DFT results

| Compound | Space group | experiment | Method | Static dielectric constant |
|---|---|---|---|---|
| Ga₂B₄O₉ | No. 12 | - | r²SCAN | 6 |
| RbB₂F₇ | No. 4 | - | r2SCAN+rVV10 | 4 |
| KPbF₃ | No. 161 | - | r²SCAN | 12 |
| KSc2F7 | Cmmm | - | r²SCAN | 9 |
| BaMg₂P₂ | No. 164 | - | r2SCAN+rVV10 | 14 |
| AuInCl₄ | No. 15 | - | r2SCAN+rVV10 | 6 |
| KCu₃Se₂ | No. 164 | - | r2SCAN+rVV10 | 8 |
| LiCa2CuP2 | Pnma | - | r²SCAN | 22 |
| NaH₂S(SeH) | No. 9 | - | r²SCAN | 5 |
| tantalum oxide dichloride | No. 12 | - | r2SCAN+D4 | 25 |
| Na₂LiF₃ | No. 12 | - | GGA-PBEsol | 10 |
| CsCaLuF₆ | No. 216 | - | r2SCAN+rVV10 | 6 |
| paratellurite (tellurium dioxide) | - | static permittivity = 23.4 (single crystal, 298 K) | HSE | 19 |
| NaHfF₅ | No. 63 | - | r²SCAN | 6 |
| Ca₃BN₃ | No. 123 | - | r²SCAN | 16 |
| Pb₃TiO₆ | No. 146 | - | r²SCAN | 21 |
| dithallium tritelluride | No. 62 | - | r²SCAN | 48 |
| As₂Te₂IBr | No. 156 | - | r2SCAN+rVV10 | 45 |
| CaCd₂P₂ | No. 164 | - | r2SCAN+rVV10 | 19 |
| cesium nonachlorodibismuthate | No. 164 | - | r2SCAN+rVV10 | 9 |
| LiBF4 | Pmn21 | - | r²SCAN | 5 |
| ScP3O9 | R3 | - | r²SCAN | 4 |
| LuTiO₃I | No. 12 | - | r2SCAN+rVV10 | 16 |
| CsGaS₂-mC16 | No. 15 | - | r2SCAN+rVV10 | 7 |